Task: estimate the MS1 result for Ta2Mo5C3N4 (space group P-6m2, no. 187).
Answer: density of states within about 0.4 eV of the Fermi level 0.402 states/eV per atom

Task: estimate the TASK result for Pd5Ag3 (space group Fmmm, no. 69).
Answer: density of states within about 0.4 eV of the Fermi level 0.723 states/eV per atom